Within PBEsol, Ti3CN2 [Cmcm, no. 63] is found to have a frequency of the lowest Γ-point optical mode (negative values denote imaginary frequencies) of 249.4 cm-1.